Task: estimate the DFT-HSE06 result for a Ga dangling bond with two As and one O back-bond near the Al2O3/cation-terminated In0.5Ga0.5As(001) interface (0.5 Å into the In0.5Ga0.5As from interface 1, the upper cation-terminated (001) face of In0.5Ga0.5As against Al2O3, total charge 0, reaction: among the atoms of Ga• + HCl, a step that breaks As-In, In-O, O-Al and Cl-H and forms In-O, In-Cl, Ga-H and Al-O) (remark: one path at one site in one model; a more direct path may be much lower; not checked against measurements).
Answer: E_TS relative to neutral DB + HCl(g) 0.47 eV